First-principles data

PBEsol on HSE06 geometries predicts that a K_i-C_Si pair in alpha-quartz SiO2 [P3221] (charge 0, spin 1/2, about C1 symmetry, nucleus: O with 1 C at 1.38 Å, 1 Si at 1.64 Å and 1 K at 2.80 Å, 1.38 Å from the atom with the most spin) has a ¹⁷O isotropic hyperfine coupling constant of -7.76 MHz, a uniaxial hyperfine constant b of the oxygen-17 nucleus (A∥ = a + 2b) of -16.4 MHz, a nuclear quadrupole coupling constant of ¹⁷O of -8.73 MHz and a net spin within the atom's Voronoi cell of 0.092 electrons.
ωB97M-V/SMD//B3LYP-D4 predicts that the Hf-O bond scission of HfF3-OSi(OH)3 by water in aqueous solution, as a cluster model of Hf silicate (hydrolysis in pure water, 3 additional explicit water molecules) (remark: this method missed its lab check; the metal has fewer neighbors than in many solids, so may react far more easily than its film; the metal may hold too few waters; ωB97M-V's barriers on metals are below measured ones; forms with a further bridge, which can be much lower, were left out) has a maximum Gibbs energy rise from the reactants or any minimum to a later transition state at 25 °C of 58.3 kJ mol⁻¹ and a common logarithm of the transition-state theory (TST) rate per bond per second in pure water at 25 °C of 2.6.
RPBE//r²SCAN+rVV10 predicts that the reaction 1/2 O2(g) → O(surface) on initially bare CoSi2(111), ending in a Si-Co-Si trilayer, after adsorbing 8.2 O per nm² (1.10 nm² cell) (remark: not checked against measurements; a rebuilt layer, which a real surface needn't reach) has a mean ΔE_rxn from zero up to this coverage of -3.22 eV and an interval-averaged reaction energy (coverage from 3.6/nm² to the current coverage) of -3.31 eV.
DFT-HSE06 predicts that a H_i-Hf_La pair in hexagonal La2O3 (ground-state structure at each charge state q) (remark: not checked against measurements) has an E_f(strained) − E_f(unstrained) for q = +2 at EF = E_VBM, hydrostatic ΔV/V0 = -1.5% of 40 meV, an E_f(strained) − E_f(unstrained) for q = +2 at EF = E_VBM, hydrostatic ΔV/V0 = +1.5% of -49 meV, a change in defect formation energy at -2% biaxial strain in the (001) plane for charge state +2, with the Fermi level at the VBM of -78 meV, a change in defect formation energy at +2% biaxial strain in the (001) plane for charge state +2, with the Fermi level at the VBM of 211 meV, a strain-induced shift in formation energy for the lowest-energy defect orientation, uniaxial stress along [100], -1% strain, q = +2, EF = E_VBM of 32 meV and a strain-induced shift in formation energy for the lowest-energy defect orientation, uniaxial stress along [100], +1% strain, q = +2, EF = E_VBM of -1 meV.
r²SCAN molecular dynamics predicts that one impact of a neutral 25 eV He atom on fluorinated monoclinic HfO2(-111) at a coverage of 18.3 F nm⁻² (vertical incidence, aimed 0.1 Å from the highest Hf, line passing 0.54 Å from an F at z = +1.8 Å and 0.10 Å from an Hf at z = 0 (z up from the top), slab 0 K) (remark: not checked against measurements; one trajectory, not a mean) has a final number of broken substrate bonds of 0.00.
LAK on r²SCAN geometries predicts that an In atom (neighbours O at 2.07, 2.15, 2.18 and 2.19 Å; H at 1.82 Å; nearest metal Zn at 2.88 Å; 1.82 Å from the defect) at an O vacancy holding one H (charge -1; as H on metal; the missing O was bonded to 3 In; nearest metals In at 1.4 Å, In at 2.2 Å, In at 2.6 Å, In at 3.6 Å and Ga at 3.8 Å) in non-crystalline In–Ga–Zn oxide with [In]:[Ga]:[Zn] = 4:1:1 (remark: such values missed their lab check, which had only other elements; a learned potential made the glass; metals trap two of the electrons, and in HSE06 such forms are almost never as stable as charge +1; includes a lasting rearrangement of the glass) has a ¹¹⁵In quadrupole coupling C_Q (eQV_zz/h) of 343 MHz and a quadrupolar asymmetry parameter ηQ of 0.27.
r²SCAN+rVV10//rev-vdW-DF2 gives the decomposition of Si2H6* to SiH3SiH2* + H* over silicon-terminated NbSi2(10-12) with preadsorbed bromine (6.5 atoms/nm²) (supercell area of 1.53 nm²) (remark: not checked against measurements; the surface itself rearranges; an adsorbed state may be short-lived; the layer rearranges into a higher form than its reference, and a lower one may exist) a reaction energy for separately adsorbed reactants and products of -0.48 eV.
r²SCAN+rVV10 gives the S_Sb defect in tetragonal ordered Ga0.5Al0.5Sb [P-4m2] (ordered alloy) a Q_Bader(S), q = +1 of -1.35 e.
DFT-r2SCAN gives a Zn atom (bonded to 3 O; to 4 O without the defect; 1.81 Å from the defect) at an O vacancy with one H 2.9 Å away (charge -1; as H on metal; the missing O was bonded to 1 Ga and 2 Zn; the metals nearest to the vacant site are Ga at 1.5 Å, Zn at 1.7 Å, Zn at 1.8 Å, Zn at 2.7 Å and Ga at 3.3 Å) in non-crystalline In–Ga–Zn oxide with [In]:[Ga]:[Zn] = 1:3:6 (remark: not checked against measurements; a learned potential made the glass; metals trap two of the electrons, and in HSE06 such forms are almost never as stable as charge +1; without the cell's charged background, about 0.2 eV higher per unit of positive charge; with the core hole its sign may differ) a Zn 1s BE shift (initial state only) vs. mean Zn BE of the defect-free film of 0.51 eV and an initial-state contribution to the Zn 1s binding energy shift, referenced to the same atom with no defect present of 0.60 eV.
r²SCAN with half a core hole predicts that an O atom (neighbours Ga at 1.80 Å (which has 3 O), Zn at 2.06 Å (4 O), Zn at 2.11 Å (4 O), Zn at 2.16 Å (4 O); 2.41 Å from the defect) at an O vacancy (charge +2; the missing O was bonded to 2 Ga and 1 Zn; nearest metals Ga at 1.9 Å, Zn at 2.2 Å, Zn at 3.3 Å, Zn at 3.5 Å and Zn at 3.5 Å) in amorphous Ga-Zn-O with Ga:Zn = 1:5 (convolved with a 1 eV broadening function, energies calibrated on the observed peak of ZnO) (remark: such values missed their lab check; a learned potential made the glass; includes a lasting rearrangement of the glass) has an oxygen K-edge absorption peak energy (5th of 5 peaks) of 544.3 eV.
RPBE//rev-vdW-DF2 gives SiH3CH3 adsorbed on Ni-terminated δ-Ni2Si(100) (axes b < a < c) precovered with 7.6 CH3 per nm² (1.05 nm² cell) (remark: the same calculation in rev-vdW-DF2 missed its lab check on clean surfaces) an energy of adsorption (negative = exothermic) of 0.12 eV.
rev-vdW-DF2//r²SCAN+rVV10 gives the ligand transfer O* + SiF4 → O-SiF3* + F*, which hands F to a top Ti atom (originally bonded to 5 O) on bare r-TiO2(110) (r = rutile) (1.15 nm² supercell) (remark: not checked against measurements; sensitive to the slab's thickness) a barrier height measured from the adsorbed state of 0.41 eV, a TS energy relative to separated reactants of -0.07 eV, a reverse activation energy of 1.25 eV and an overall energy barrier (largest energy rise from any state to any later state) of 0.41 eV.
DFT-HSE06 predicts that a Cd_Ga-Cd_Ga pair in wurtzite GaN (total magnetic moment 1 μB for q = -1 and 0 μB for q = -2) (remark: the pair isn't bound at some charges) has a mass-weighted displacement ΔQ between charge states -1 and -2 of 1.35 amu^½ Å and a max. atomic displacement, -1/-2 of 0.07 Å.
DFT-r2SCAN predicts that a V_Al-Hf_Al pair in θ-Al2O3 [C2/m] (in the lowest-energy configuration along its migration path) (remark: a rival form or path lies close; not checked against measurements) has a relaxation volume in charge state -2 with the Fermi level at the valence band maximum of 10.6 Å³ and a relaxation volume for q = -2, EF at the CBM of -3.8 Å³.
DFT-HSE06 gives Ge on Y's site next to interstitial H in cubic Y2O3 [Ia-3] (charge +1, spin 1/2, on the Y site with 6 O at a mean 2.28 Å, about C1 symmetry, nucleus: Y with 6 O at 2.22 to 2.33 Å, 3.71 Å from the atom with the most spin) (remark: this charge is never the stable one) a net spin within the atom's Voronoi cell of 0.007 electrons, a PAW-sphere s spin population of the atom of 0.001 electrons, a PAW-sphere p spin population of the atom of 0.004 electrons, an atomic d spin population ρd (PAW sphere) of 0.007 electrons and a Nf↑ − Nf↓ in the atom's PAW sphere of 0.001 electrons.
BEEF-vdW on rev-vdW-DF2 geometries gives an ordered monolayer of the phosphonic acid C8H19O3P (R-PO(OH)2 → RPO3* + H2, R = octyl) on Ni(111) (clean surface) (packing density 4.81 molecules/nm², 1 per supercell) (remark: not checked against measurements) a ΔE_rxn per molecule (vs uncoated surface + gas, negative if favourable) of -0.60 eV and a bare-substrate work function of 5.28 eV.
HSE06 ΔSCF on r²SCAN geometries gives a W_Hf-N_O pair in ordered Hf0.5Zr0.5O2 [Pc] (polar orthorhombic phase, Hf and Zr in alternate (001) planes, charge +3, on the O site with 2 Hf at 2.04 to 2.13 Å and 1 Zr at 2.17 Å, atom: W with 1 N at 1.86 Å and 6 O at 1.90 to 2.22 Å, part of the defect) (remark: such values missed their lab check, which had only other elements) a W 4f core-level binding energy shift relative to substitutional W on the Hf site in charge state +2 of -0.76 eV.
binary-encounter-Bethe (BEB) theory on G0W0 levels//ωB97X-D3(BJ) gives gaseous SnH(NMe2) (name: (dimethylamido)hydridotin) (remark: not checked against measurements) a σ_ion (total, electron impact, 70 eV) of 13.7 Å², a σ_ion (total, electron impact, 100 eV) of 12.9 Å², a σ_ion (total, electron impact, 200 eV) of 9.83 Å², a σ_ion (total, electron impact, 500 eV) of 5.59 Å² and a σ_ion (total, electron impact, 1000 eV) of 3.34 Å².
r²SCAN+rVV10 predicts that the band of the symmetric Ge-H stretch of GeH3 bonded to Ge (2 modes per cell) at the reacting site after the step Ge2H6(g) → GeH3* + GeH3* (at the two atoms of one dimer (bare Ge and bare Ge)) on (001) face of germanium (2×1 structure, rest of the surface covered with H) (2.6 nm² surface cell) (remark: not checked against measurements; the product may have lower forms) has a surface-normal component of the infrared intensity per cell of 60 km/mol.
HISS gives an O vacancy near the interface of Al2O3 on Al0.25Ga0.75N(0001) (0.8 Å into the amorphous Al2O3 from interface 1, the Ga face, (0001), of Al0.25Ga0.75N against Al2O3, at a site bonded to 2 Al + 1 Ga, Fermi level at the VBM of Al0.25Ga0.75N, against O2 molecules) (remark: one site in one model; not checked against measurements) a formation energy, charge state +1 of 3.10 eV and a formation energy, charge state 0 of 5.66 eV.
r²SCAN ΔSCF on HSE06 geometries gives an O atom (bonded to 1 Si at 1.63 Å and 2 Zr at 2.12 to 2.19 Å; 5.0 Å from the defect's centre; 0.1 Å into the amorphous ZrO2 from the interface) at an O vacancy (charge 0; 2.8 Å into the amorphous ZrO2 from the interface) in a stack of amorphous ZrO2 on amorphous SiO2 (remark: atoms' shifts narrowly missed their lab check; one small model of the interface; includes a wider rearrangement of the stack; atoms move off their sites) an O 1s chemical shift relative to the same atom in the absence of the defect of 0.59 eV.
HSE06 on r²SCAN geometries gives an O atom (bonded to 3 In and 1 Zn; 3.67 Å from the defect) at interstitial H (charge +1; as a hydroxyl; nearest metals In at 2.7 Å, In at 2.8 Å, Zn at 2.9 Å, Zn at 2.9 Å and Ga at 3.1 Å) in non-crystalline In–Ga–Zn oxide with [In]:[Ga]:[Zn] = 1:1:2 (remark: such values missed their lab check; a learned potential made the glass) a ¹⁷O QCC (C_Q) of -2.18 MHz.
rev-vdW-DF2//r²SCAN+rVV10 predicts that the ligand transfer F* + MoO2Cl2 → Cl* + MoO2FCl, which hands Cl to a top Zn atom (originally bonded to 4 F and 1 O) on F-terminated wurtzite ZnO(10-10) with 11.9 F/nm² (1.34 nm² supercell) (remark: r2SCAN+rVV10 missed its lab check on barriers; a lower path may exist; other bonds change too; the surface is metastable, as it has a lower form) has a barrier height measured from the adsorbed state of 0.42 eV, a TS energy relative to separated reactants of -0.22 eV and an Ea,rev (from the adsorbed products) of 0.00 eV.
rev-vdW-DF2 gives an ordered monolayer of the phosphonic acid C10H6F17O3P (R-PO(OH)2 → RPO3H* + ½ H2, R = 1H,1H,2H,2H-perfluorodecyl) on Co(0001) (clean surface) (packing density 2.72 molecules/nm², 1 per supercell) (remark: this kind of calculation missed its lab check) a d_SAM (top uncoated-surface atom to top adsorbate atom, excl. H) of 13.2 Å.